DFT results

Task: estimate the HSE result for tetragonal Sc₄TiN₅ (I4/mmm).
Answer: density of states within about 0.4 eV of the Fermi energy 0.122 states/eV per atom

Q: What does LDA give for a neutral Mn vacancy (site 2 of 3) in Mn3Se4Te2 (P3m1) (36-atom cell)?
A: The density of states within about 0.4 eV of the Fermi energy is 0.519 states/eV per atom, the spin polarisation in the vicinity of the Fermi level is 31.34 %, the M_tot per cell is 30.69 μB and the maximum local spin moment is 3.576 μB.

Q: What does BEEF-vdW give for B2 RhIn?
A: The density of states within about 0.4 eV of the Fermi energy is 0.522 states/eV per atom.

Q: What does r²SCAN+rVV10+SOC give for a neutral C interstitial in HfZr4Ag (P4/mmm) (24-atom cell)?
A: The density of states within about 0.4 eV of the Fermi energy is 0.918 states/eV per atom.

Q: What does r²SCAN give for tetragonal ordered W₂.₅Mo₀.₅Ni (P-4m2)?
A: The density of states within about 0.4 eV of the Fermi energy is 1.009 states/eV per atom, the GH is 133.0 GPa, the Hill Young's modulus EH is 346.2 GPa, the C11 is 573.7 GPa, the C12 is 147.3 GPa and the C13 is 150.1 GPa.

Task: estimate the r²SCAN result for rhombohedral KSmS₂ (R-3m).
Answer: density of states within about 0.4 eV of the Fermi energy 0.740 states/eV per atom, spin polarisation in the vicinity of the Fermi level 99.26 % and maximum local spin moment 4.986 μB

Q: What does GGA-PBEsol give for Co-site Ga in cubic Mn₇Co (Fm-3m) (1/4 substitution) (remark: doubtful)?
A: The density of states within about 0.4 eV of the Fermi energy is 1.265 states/eV per atom, the spin polarisation in the vicinity of the Fermi level is 6.08 %, the M_tot per cell is 6.199 μB and the maximum local spin moment is 1.089 μB.

Task: estimate the GGA-PBEsol result for trigonal TaNbMo₅P₇ (P3m1).
Answer: density of states within about 0.4 eV of the Fermi energy 0.420 states/eV per atom

Q: What does SG4 give for N-site F (4-fold site) in monoclinic SrHf₂N₃ (C2/m) (1/15 substitution)?
A: The density of states within about 0.4 eV of the Fermi energy is 0.262 states/eV per atom.

Task: estimate the GGA-PBEsol result for Al-site Fe (next to 4 Rh and 4 Ru) in orthorhombic Ru₂Rh₃CoAl₆ (Fmmm) (1/12 substitution).
Answer: density of states within about 0.4 eV of the Fermi energy 0.342 states/eV per atom, spin polarisation in the vicinity of the Fermi level 11.10 %, M_tot per cell 3.487 μB and maximum local spin moment 2.901 μB

Task: estimate the HSE result for As-site S (site 1 of 2) in monoclinic Ga₃NPAs (Cm) (1/6 substitution).
Answer: density of states within about 0.4 eV of the Fermi energy 0.080 states/eV per atom

Q: What does optB86b-vdW give for monoclinic Pt₃SSe₂Te₃ (Cm)?
A: The density of states within about 0.4 eV of the Fermi energy is 0.331 states/eV per atom.

Q: What does WC give for tetragonal NiAg₈ (I4/mmm)?
A: The density of states within about 0.4 eV of the Fermi energy is 0.442 states/eV per atom.

Q: What does HSE give for Hg substituting for Ga (5-fold site) in Y3Au7Ga4 (P-1) (1 in 8)?
A: The density of states within about 0.4 eV of the Fermi energy is 0.393 states/eV per atom.

Task: estimate the r²SCAN+D3(BJ) result for a neutral S vacancy (site 2 of 4) in orthorhombic W₂MoVS₈ (Imm2) (supercell of 24 atoms).
Answer: density of states within about 0.4 eV of the Fermi energy 0.207 states/eV per atom

Q: What does rVV10 give for Te-site P (site 1 of 2) in monoclinic SnPtS₃Te (Cm) (1/4 substitution)?
A: The density of states within about 0.4 eV of the Fermi energy is 0.285 states/eV per atom.

Q: What does HSE12 give for InAl5N4P2 (Cm)?
A: The density of states within about 0.4 eV of the Fermi energy is 0.018 states/eV per atom.

Task: estimate the TASK result for beta-Ti3Au (Pm-3n).
Answer: density of states within about 0.4 eV of the Fermi energy 0.874 states/eV per atom

Q: What does r²SCAN give for Al-site Zn (site 1 of 2) in tetragonal MnAl₃ (I4/mmm) (1/27 substitution) (remark: doubtful: the average over energy may be far from the value at the Fermi level itself, and can even change the other way)?
A: The density of states within about 0.4 eV of the Fermi energy is 0.261 states/eV per atom and the spin polarisation in the vicinity of the Fermi level is 22.72 %.

Task: estimate the GGA-PBEsol result for neutral interstitial N in tetragonal Rh₂Pt₉Au (P4/mmm) (supercell of 24 atoms).
Answer: density of states within about 0.4 eV of the Fermi energy 1.279 states/eV per atom

Task: estimate the r²SCAN result for Pd-site Au (site 3 of 3) in monoclinic Pd₅In₆ (C2/m) (1/15 substitution).
Answer: density of states within about 0.4 eV of the Fermi energy 0.308 states/eV per atom

Task: estimate the SCAN result for HfZrIr2Sn2 (Pmn21).
Answer: density of states within about 0.4 eV of the Fermi energy 0.453 states/eV per atom

Task: estimate the SCAN+rVV10 result for a neutral Te-on-S antisite (site 3 of 7) in trigonal Ta₂W₂S₇Te (P3m1) (supercell of 36 atoms).
Answer: density of states within about 0.4 eV of the Fermi energy 0.435 states/eV per atom

Task: estimate the r²SCAN result for Ti6Mo3WRh2 (I4mm).
Answer: density of states within about 0.4 eV of the Fermi energy 0.971 states/eV per atom and enthalpy of mixing ΔH_mix from the P4/mmm end members Ti₃Mo₂Rh and Ti₃W₂Rh 0.147 meV atom⁻¹